{"compound": "free-standing (011) slab of polar orthorhombic (Pca21) ZrO2 with 8 cation layers", "system": "substitutions of 2 N for 3 O on both sides, 1 per 38 Å² cell on each, polar c-axis", "method": "HSE06 on r2SCAN+rVV10 geometries", "remark": "not checked against measurements; includes the effect of the field from its faces' net charge; the bare film is only metastable", "energy change from the bare film (per 3 O replaced by 2 N, taking up NH3 and giving off H2O, negative if favorable) [eV]": 3.675}